Simulation summary

DFT-HSE06 predicts that the (311) surface of VRuAs in F-43m (ending in Ru over As, from the bulk band edges) has an ionisation energy of 4.46 eV.